Simulation summary

[HSE06] MgAl₂O₄ spinel (Fd3̄m, cubic): computed bandgap = 7.18 eV
[HISS] CaGe2O5 (P-1): computed bandgap = 5.95 eV
[optB88-vdW] ordered SnS₀.₄Te₀.₆ (Cm, monoclinic), (001) in-plane biaxial strain of -1%: computed bandgap = 0.00 eV
[r2SCAN] WMo₂O₈ (P3̄m1, trigonal), (0001) in-plane biaxial strain of +3%: computed bandgap = 0.00 eV
[r2SCAN] Ga₂S₂Te (I4₁md, tetragonal): computed bandgap = 2.48 eV
[HSE06] ScKF₄ (P4/mmm, tetragonal), constrained to the ScAgF₄ lattice: computed bandgap = 7.72 eV
[PBEsol] beta-HfMo₂O₈, +2% biaxial strain in (001), no Poisson relaxation: computed bandgap = 2.87 eV
[PBEsol+SOC] FePd₂Cu (P4/mmm, tetragonal), uniaxial [001] strain of -1.5%: computed bandgap = 0.00 eV
[evGW@r²SCAN] Cd2SnO4 (Pbam): computed bandgap = 2.00 eV
[HSE06] W₃Ru (Pm3̄n, cubic): computed bandgap = 0.00 eV
[HSE06] NaYSSe (R3m, rhombohedral): computed bandgap = 2.89 eV
[r²SCAN+D3(BJ)-ATM] Mg₂CdZnO₄ (P4̄m2, tetragonal), uniaxial [001] strain of -1%: computed bandgap = 1.86 eV
[HISS] ScInSnAl (P-1): computed bandgap = 0.00 eV
[WC] Mo₃Cu (P2/m, monoclinic): computed bandgap = 0.00 eV
[BEEF-vdW] NiAu₂Zn₃ (P4/mmm, tetragonal): computed bandgap = 0.00 eV
[r2SCAN] TiNbB₂ (Pm, monoclinic): computed bandgap = 0.00 eV